First-principles data

diffusion of the Ni self-interstitial along the metastable form of the coincidence interface of Si-terminated NiSi2(111) with N-terminated TiN(111), 7:12 coincidence cell, rotation angle 10.9°, TiN strained by -2.8% and -2.8%
functional: PBEsol
remark: the same calculation in r2SCAN missed its lab check; an idealized interface; the defect's lowest form includes an antisite, and might come apart; the clean interface may be only metastable
segregation energy referenced to the identical defect in bulk NiSi2 (negative values favor segregation): -2.23 eV

the gas-phase reaction Si(CH3)2(N(CH3)2)2 + HOSiH2OSiH2OH → Si(CH3)2(N(CH3)2)(OSiH2OSiH2OH) + HN(CH3)2, second reactant: a molecular model of a pair of neighbouring silanols; surface modeled: silica
functional: transition-state theory with Eckart tunneling on ωB97M-V//ωB97X-D3(BJ)
remark: not checked against measurements; a proton relay through the neighboring OH wasn't searched, and can be far lower; part of the path wasn't followed, so the barrier may be higher
log₁₀[k_∞(100 °C)/(cm³ molec⁻¹ s⁻¹)]: -21.2
log₁₀[k_∞(200 °C)/(cm³ molec⁻¹ s⁻¹)]: -20.5
log₁₀[k_∞(300 °C)/(cm³ molec⁻¹ s⁻¹)]: -20.0
log₁₀[k_∞(400 °C)/(cm³ molec⁻¹ s⁻¹)]: -19.6

AlCuPt2 in P4/mmm, crystal structure from r2SCAN
functional: r2SCAN + SOC + Boltzmann transport with a constant mean free path
remark: the same calculation in r2SCAN missed its lab check
single-band carrier concentration at 295 K from the absolute value of the mean R_H: 1.12 ×10²² cm⁻³
Hall mobility at 295 K normalized to a 1 nm mean free path: 2.67 cm²/Vs

Zn on graphene (one adsorbed atom)
functional: transition-state theory on PBEsol
remark: the same calculation in r2SCAN+rVV10 missed its lab check on barriers; the prefactor is assumed, and may be tenfold off; only a scale, as the barrier is under 3 kT
hop frequency per pathway in the easiest direction at 25 °C: 4.7e+12 s⁻¹
hop frequency per pathway in the easiest direction at 100 °C: 6.3e+12 s⁻¹
hop frequency per pathway in the easiest direction at 250 °C: 9.3e+12 s⁻¹
hop frequency per pathway in the easiest direction at 400 °C: 1.2e+13 s⁻¹

Y-doped wurtzite Al0.75Sc0.25N with Y on 16.7% of cation sites, (0001) film, +3% epitaxial strain, one Al28Sc12Y8N48 SQS supercell
functional: LDA
remark: not checked against measurements
κ_⊥ (static, perpendicular to c, fixed strain): 11.24
static relative permittivity ε_r along c at constant strain: 19.71

the reaction Al(CH3)3* → Al(CH3)2* + CH3* on Al-terminated θ-CuAl2(001) precovered with 21.9 Cu per nm², 1.46 nm² cell
functional: rev-vdW-DF2
remark: this method puts whole depositions too far uphill; the surface itself rearranges; the layer rearranges into a lower form than its reference; an adsorbed state may be short-lived; the layer has a lower arrangement that the search missed; the layer is metastable; the products may have a lower form, or attract
reaction energy E_rxn, non-interacting separate adsorbates: 0.47 eV

amorphous In-Ga-Zn oxide (In:Ga:Zn = 2:1:3), O atom (bonded to 1 In and 3 Zn; 3.07 Å from the defect) at an O vacancy holding one H (charge -1; as H on metal; the missing O was bonded to 2 In, 1 Ga and 1 Zn; nearest metals In at 2.1 Å, Zn at 2.1 Å, Ga at 2.1 Å, In at 2.2 Å and Zn at 3.3 Å)
functional: LAK on r2SCAN geometries
remark: such values missed their lab check; a learned potential made the glass; metals trap two of the electrons, and in HSE06 such forms are almost never as stable as charge +1; includes a lasting rearrangement of the glass
¹⁷O C_Q: 1.66 MHz

copper (Cu) in Fm-3m, foreign Mo atom on the (111) crystal face, unreconstructed stepped (332) surface, 11.7 Å wide terraces, close-packed B steps with triangular microfacets, one first-layer Cu at the terrace center replaced by Mo every 7.6 Å parallel to the step
functional: RPBE on rescaled PBEsol geometries
remark: relaxed with another moment than this method's
μ(Mo): 1.7 μ_B